First-principles data

We ran DFT (PBEsol) on Rb2HgF4 in I4/mmm, #139 (under an applied pressure of 2 GPa) and found that its average electron effective mass is 0.61 m_e.